Calculated properties

polar orthorhombic (Pca2_1) HfO2, Sr on 3.12% of cation sites, compensating O vacancies on 1.56% of O sites, uncompensated O vacancies on 1.56% of O sites, stress-free, one quasi-random Hf31SrO62 cell | HSE (remark: not checked against measurements) | theoretical bandgap (counting any defect levels) 2.61 eV
hydroxylated α-Al2O3(0001) slab carrying 15.3 bridging OH groups per square nanometre, reaction O-H* + (O)2Si(OEt)2* → (O)3Si(OEt)* + EtOH (later ligand exchange; following O-H* + Si(OEt)4 → O-Si(OEt)3* + EtOH and then O-H* + O-Si(OEt)3* → (O)2Si(OEt)2* + EtOH; the grafted Si is bonded to two O of the surface), 1.37 nm² cell | RPBE//r2SCAN+rVV10 (remark: not checked against measurements) | ΔE_rxn (to separated products) 0.08 eV | reaction energy to the infinitely separated products, at the most favorable site found 0.05 eV | E_adsorbed products − E_reactants, before desorption 0.21 eV | desorption energy of the gas-phase product -0.13 eV
β-Si3N4(10-10) with 4.5 NH2 and 4.5 NH per nm², etch step (*N)3Si(NH2) + HF(g) → (*N)2SiF(NH2) + *NH (HF breaking the Si-N back bond), 1.32 nm² cell | HSE06-D3(BJ)//r2SCAN+rVV10 with a CCSD(T) cluster correction (remark: not checked against measurements) | E_ads = E(surface + reactant) − E(surface) − E(reactant) -0.81 eV | ΔE_rxn from isolated reactants to product -0.40 eV
a single Co adatom on Ru(0001) with Au in a quarter of its top layer | r2SCAN+rVV10 (remark: this method missed its lab check on metal adatoms; the slab's magnetism may be an artefact; the added element's arrangement is assumed) | adsorption energy relative to the free atom (negative = bound) -3.968 eV
BiSbTe3 (P2/m, no. 10), antimony-site barium (BaSb), an ordered alloy | DD-RSH-CAM + a hydrogenic model with r2SCAN's band mass (remark: an unsure finite-size correction; spin-orbit coupling matters here, and is left out; this method missed its lab check) | acceptor ionization energy (0/-1) 0.00 eV | (0/-1) charge transition level below the CBM 0.47 eV
gaseous WCl5(OSiMe3), name: pentachloro(trimethylsiloxo)tungsten | r2SCAN-D4//ωB97X-D3(BJ) (remark: not checked against measurements) | vertical ionization potential 9.69 eV | vertical EA 3.11 eV | EA_adiab 3.42 eV | anion vertical detachment energy 3.56 eV
layered hexagonal Al0.75Sc0.25N with Zr donors on 6.25% of the cation sublattice and compensating metal-site vacancies on 2.08% of it, flat layers imposed, clamped to the wurtzite phase's (0001) plane at -2% biaxial strain, one quasi-random Al32Sc12Zr3N48 cell | r2SCAN+rVV10 | cell volume per cation 20.64 Å^3 | c/a axial ratio 1.441 | mean biaxial stress (tension positive) -32.5 GPa
amorphous mixed oxide of indium, gallium and zinc in the atomic proportions 1:3:2, O atom (bonded to 2 Ga and 1 Zn; to 2 Ga and 2 Zn without the defect; 3.93 Å from the defect) at interstitial H (charge -1; as H on metal; nearest metals Ga at 1.6 Å, Zn at 1.8 Å, Ga at 3.1 Å, In at 3.2 Å and Ga at 3.3 Å) | HSE06 on r2SCAN geometries (remark: such values missed their lab check; a learned potential made the glass; usually not the lowest form at this charge) | ¹⁷O C_Q 4.73 MHz
amorphous mixed oxide of indium, gallium and zinc in the atomic proportions 3:1:1, O atom (neighbours Ga at 1.91 Å (which has 4 O), In at 2.08 Å (4 O), In at 2.22 Å (5 O), In at 2.38 Å (6 O); 2.84 Å from the defect) at an O vacancy holding one H (charge +1; as H on metal; the missing O was bonded to 4 In; nearest metals In at 2.1 Å, In at 2.2 Å, In at 2.6 Å, In at 2.6 Å and In at 3.7 Å) | r²SCAN (remark: not checked against measurements; a learned potential made the glass; without the cell's charged background, about 0.2 eV higher per unit of positive charge; with the core hole its sign may differ) | initial-state ΔBE(O 1s) vs. the O mean in the defect-free film 0.83 eV | initial-state O 1s core-level binding energy shift relative to the same atom in the defect-free structure 0.39 eV
the reactant complex of the gas-phase ligand exchange Cu(P(CH3)3)(acac) + BH3 → CuH(P(CH3)3) + BH2OC(CH3)(CHC(CH3)(O)), singlet; acac: acetylacetonate | ωB97X-D3(BJ) | B-O internuclear distance for the bond formed in going from reactants to products 1.59 angstrom | B-O Mayer bond order (bond formed by the reaction) 0.59
amorphous mixed oxide of indium, gallium and zinc in the atomic proportions 3:2:1, O atom (bonded to 3 In and 1 Ga; 3.41 Å from the defect) at an O vacancy holding two H (charge +2; as one H on metal and a hydroxyl; the missing O was bonded to 1 In, 1 Ga and 1 Zn; nearest metals Zn at 1.9 Å, Ga at 1.9 Å, In at 2.3 Å, Ga at 3.3 Å and In at 3.7 Å) | HSE06 on r2SCAN geometries (remark: such values missed their lab check; a learned potential made the glass) | ¹⁷O C_Q 2.84 MHz
added nitrogen atom in amorphous Ir45Ta55, in one cell, at the most stable site, with nearby atoms Ta 2.16, Ta 2.16, Ta 2.18, Ta 2.20, Ta 2.21, Ta 2.22 Å away | r²SCAN (remark: a learned potential made the glass) | Bader effective charge of N -1.78 e | estimated partial volume per N atom 1.5 Å^3 | maximum atomic displacement in the host (occurring for Ta) 0.20 angstrom
Nb(110) with a terrace F density of 0.8 per nm², etch step *NbF3 + *F → NbF4(g) (the Nb is an adatom, and takes F from the terrace), 1.23 nm² cell | transition-state theory on r2SCAN+rVV10 (remark: not checked against measurements; a higher saddle may lie on the way; the products lie above the transition state) | base-10 logarithm of the rate constant over the barrier, in s⁻¹, at 25 °C 6.3 | base-10 logarithm of the rate constant over the barrier, in s⁻¹, at 250 °C 9.2 | base-10 logarithm of the rate constant over the barrier, in s⁻¹, at 600 °C 10.8
IGZO (R3m, no. 160), gallium-site cadmium (CdGa), with the pure elements as reservoirs | HSE (remark: not checked against measurements) | formation energy at the VBM for charge state +1 4.26 eV
the reaction Ta(NH3)I5* → TaI5* + NH3* on N-terminated ε-TaN(10-11) | rev-vdW-DF2 (remark: this method missed its lab check; the path may rise further; only an estimate, as no saddle converged; a reactant or product has no intact minimum; further bonds break past the saddle) | activation energy (Ea) relative to the adsorbed reactant state 0.05 eV
cassiterite (tin(IV) oxide), niobium–indium complex (NbSn–InSn), charge +1, spin 1/2, about Cs symmetry, nucleus: Sn with 6 O at 2.05 to 2.08 Å, 4.77 Å from the atom with the most spin, mean of 2 alike | r2SCAN on HSE06 geometries (remark: the isotropic part lacks core polarization) | ¹¹⁹Sn isotropic hyperfine parameter 28.7 MHz | A_dip(¹¹⁹Sn) (A∥ = A_iso + 2A_dip) -0.41 MHz
carbon (Fd-3m, no. 227), cleavage along the (310) plane, a cut that shares one atomic plane's atoms between the two sides | r2SCAN+rVV10 on r2SCAN geometries (remark: not checked against measurements; this cut was chosen for its relaxed work, and a flat one may break fewer bonds) | ideal work of separation W_sep to create two unrelaxed surfaces 17.70 J m-2 | critical stress σc for rigid cleavage, estimated at the r²SCAN peak-stress opening 192.3 GPa
single Cr adatom at a type-A step edge (square microfacet) of Pt(111) | transition-state theory on RPBE with PBEsol's prefactor (remark: the same calculation in r2SCAN+rVV10 missed its lab check on barriers) | k_terrace per path for hopping (T = 25 °C) 9.7e+09 s⁻¹ | k_terrace per path for hopping (T = 100 °C) 3e+10 s⁻¹ | k_terrace per path for hopping (T = 250 °C) 1.1e+11 s⁻¹
product complex of the gas-phase protolysis Ta((CH3)3CN)(N(CH3)2)3 + HI → Ta((CH3)3CN)(N(CH3)2)2I + HN(CH3)2, singlet | ωB97M-V//ωB97X-D3(BJ) (remark: not checked against measurements) | ΔH_298 with respect to the isolated reactants -149.3 kJ mol⁻¹
4H-carborundum (P63mc, no. 186), silicon-site vanadium paired with silicon-site arsenic, on the hexagonal site of Si and the quasi-cubic site of Si, net spin 1 μB at charge +1 and 2 μB at charge 0 | DD-r2SCAN + one-dimensional multiphonon theory with HSE06 coupling (remark: from an extrapolated curve; other routes probably dominate; such values missed their lab check badly, and real capture can be far faster) | direct multiphonon hole capture cross-section at 300 K, charge state 0 2.1e-21 cm²
the third transition state in the aqueous cleavage of the Si-Si bond of SiF3-Si(GeH3)3 (a cluster model of SiGe) by water, 3 further explicit waters, in pure water, associative path; at this point: 2 H transfers | B3LYP-D4/C-PCM | Si–Si distance to the leaving group 4.056 angstrom | magnitude of the unstable-mode frequency 67 cm⁻¹
germanium-doped cubic BN (space group F-43m), 3.12% B-site substitution, 2.7×10²¹ cm⁻³, periodic array of neutral dopants, at the undoped r2SCAN lattice, no spin-orbit coupling | HSE06 on r2SCAN geometries (remark: not checked against measurements) | penetration of the Fermi level into the rigid conduction band of the undoped host filled with as many electrons 0.762 eV | N(EF) of the undoped host with rigid bands filled to the same electron concentration 5.7e+21 per eV per cm³
pristine tungsten (110) substrate, C atom (bonded to H, 2 C and Ru; one of 4 alike) of intact adsorbed RuCp2, coverage 0.88 per nm² | r2SCAN ΔSCF on r2SCAN+rVV10 geometries (remark: its lab check passed, but had no case like this; partly dissociated, with a bond stretched by over 18%) | EB(C 1s) (EF = 0, calibrated to one experimental line) 284.49 eV
the gas-phase reaction Pd(Me-amd)2 → Pd(Me-amd) + Me-amd, Me-amd: N,N'-dimethylacetamidinato | a collision-limit estimate on CCSD(T)//PBE0-D3(BJ) (remark: not checked against measurements; the program warned about an electronic state) | log10(k∞,max/s⁻¹) at 200 °C -17.7 | log10(k∞,max/s⁻¹) at 300 °C -10.8 | log10(k∞,max/s⁻¹) at 400 °C -6.0
monoclinic ZrO2 (P21/c), Nb on Zr's site next to Sc on Zr's site, charge 0 | r²SCAN | atoms-in-molecules (AIM) charge of one oxygen atom 4.0 Å from the defect's center -1.36 e | atoms-in-molecules (AIM) charge of one oxygen atom 4.1 Å from the defect's center -1.34 e
pristine copper (111) substrate, surface Cu atom (bonded to 9 Cu, and to Ru of the adsorbate; level with the adsorbate-free surface's top heavy atom; one of 2 alike) beside intact adsorbed tricarbonyl(1,3-cyclohexadiene)ruthenium, coverage 1.14 per nm² | r2SCAN+rVV10 (remark: partly dissociated, with a bond stretched by over 18%; at best metastable, as a reacted form is lower) | min. Cu-Cu bond distance 2.45 angstrom | Cu-Cu bond length (max) 2.68 angstrom | Cu–Ru(ads) bond length 2.57 angstrom
oxygen vacancy near the interface of silicon (110) with SiO2, 2.4 Å into the amorphous SiO2 from interface 1, at a site bonded to 2 Si, Fermi level at the VBM of Si, against O2 molecules | HSE (remark: one site in one model; not checked against measurements) | ΔEf, charge state +1 7.79 eV | ΔEf, charge state 0 5.51 eV
hydroxyl-terminated hexagonal La2O3(0001) with a surface OH density of 10.0 nm⁻², Cl atom (bonded to Hf, and to 2 La of the surface) of intact adsorbed HfCl4, coverage 0.83 per nm² | r2SCAN ΔSCF on r2SCAN+rVV10 geometries (remark: not checked against measurements; one of several forms of this termination; the surface is metastable, as it has a lower form; a bond of the surface opens) | initial-state term of ΔEB(Cl 2p3/2) relative to Cl attached to Hf in HfCl4 gas -2.71 eV
gas-phase dissociative ionization e⁻ + Fe(CO)4(NMe3) → Fe(CO)4 + NMe3⁺ + 2 e⁻ | B2GP-PLYP-D3(BJ)//ωB97X-D3(BJ) (remark: not checked against measurements; the double hybrid and the other functionals disagree; a ground state's spin is unsure; spin-contaminated) | reaction threshold energy from thermochemistry at 0 K 10.21 eV
gas-phase addition reaction of MoOF4 with N2H4 giving Mo(NH2NH)(OH)F4 | PBE0-D3(BJ)//ωB97X-D3(BJ) (remark: not checked against measurements) | heat of reaction ΔH at 298 K -14.8 kJ mol⁻¹
baddeleyite-type hafnium(IV) oxide, nitrogen–titanium complex (N_i–Ti_Hf), charge +2, spin 1/2, about C1 symmetry, nucleus: N with 2 O at 1.35 to 1.36 Å, 3 Hf at 2.43 to 2.93 Å and 1 Ti at 2.59 Å, part of the defect and with the most spin | DD-PBE0 on HSE06 geometries | a_iso(¹⁴N) 42.8 MHz | axial part b of the ¹⁴N hyperfine interaction (A∥ = a_iso + 2b) 42.4 MHz | CQ(¹⁴N) 5.11 MHz | ∫(ρ↑ − ρ↓) dV over the atom's Voronoi cell 0.673 electrons
5L WS2 (AbA/BcB/CbC/BcB/AbA), sites lettered from the bottom, anions in capitals | rev-vdW-DF2 (remark: not checked against measurements; this method probably binds layers somewhat too strongly) | per-interface interlayer cohesive energy 22.71 meV Å⁻²